First-principles data

When the 193Ir Mössbauer spectrum of Y2Ir4ZnGa3 (P-4m2) is calculated with r2SCAN, the average Mössbauer isomer shift (IS) referenced to iridium metal is 0.49 mm/s. When Hf(AsO4)F (C2/m) is calculated with r2SCAN, the hole effective mass m$_h$* normal to the (001) plane is 3.4 m₀, the effective mass of holes in the a direction is 12 m₀ and the hole mass along the b-axis is 20 m₀. When Ba$_2$Pd$_4$Si$_3$ (Cmce) is calculated with r2SCAN, the volume is 20 Å^3/atom. When V$_2$IrN (R3m) is calculated with r2SCAN, the volume is 11 Å^3/atom. We ran r2SCAN on Ti$_6$MnIr$_5$ (Cmmm) and found that its volume is 15 Å^3/atom. We ran r2SCAN on Sc$_5$Ga$_2$Te (I4/mcm) and found that its volume is 22 Å^3/atom. When Ag$_2$ZrS$_3$ (Cc) is calculated with r2SCAN, the electron effective mass along the b axis is 0.80 m₀, the electron m* at 17° relative to the a axis is 1.6 m₀ and the electron effective mass at 17° from the normal to the ab plane is 2.0 m₀. We ran r2SCAN on Pd$_{15}$CuBi$_4$ (P4/mmm) and found that its ε′(633 nm) is -7.2 and its absorptive part ε$_2$ of the complex permittivity for 633 nm light is 36. When Gd$_2$Cl$_3$ (gadolinium sesquichloride) (C2/m) is calculated with r2SCAN+rVV10 shifted to the HSE06 gap, the refractive index n for 589 nm light polarised at 17° to the c axis is 2.34, the RI at 589 nm (vibration direction 45° from a) is 2.60 and the real part of the refractive index for E ∥ b at 589 nm is 2.78. We ran r2SCAN on SmCuP$_2$ (I4/mmm) and found that its mean ε2 over 800–2500 nm (interband only, no Drude term) is 15. We ran r2SCAN on Ga$_2$Hf$_5$N$_3$ (R$\bar{3}$m) and found that its shear modulus is 122 GPa, its tensile modulus is 300 GPa, its ν is 0.23, its ρ$_{calc}$ is 12.2 g/cc, its bulk modulus is 186 GPa and its universal elastic anisotropy (A$_U$) is 0.09. When the 193Ir Mössbauer spectrum of TiIrGa (P-62m) is calculated with r2SCAN, the average Mössbauer isomer shift (IS) referenced to iridium metal is 0.70 mm/s. We ran r2SCAN on La$_2$AgAl$_3$ (P6$_3$/mmc) and found that its absorption cross section per unit volume of a small sphere in water from 400 to 700 nm is 14 μm²/μm³ and its absorption cross section per unit volume of a small sphere in water from 700 to 1350 nm is 4.4 μm²/μm³. We ran r2SCAN shifted to the HSE06 gap on PbGdCuS$_3$ (Cmcm) and found that its refractive index along the a axis at 589 nm is 3.24, its real part of the refractive index for E ∥ b at 589 nm is 3.06 and its c-axis refractive index at 589 nm is 3.04. We ran r2SCAN on NiGaSn (F$\bar{4}$3m) and found that its average Ni Bader charge is -0.62 e, its average Ga Bader charge is 0.26 e and its average Sn Bader charge is 0.36 e. We ran r2SCAN+U on CaVSi$_4$O$_{11}$ (Pna2$_1$) and found that its mean atoms-in-molecules (AIM) basin volume for Ca is 13.4 Å³, its mean atoms-in-molecules (AIM) basin volume for V is 8.2 Å³, its mean atoms-in-molecules (AIM) basin volume for Si is 2.8 Å³ and its mean atoms-in-molecules (AIM) basin volume for O is 17.7 Å³.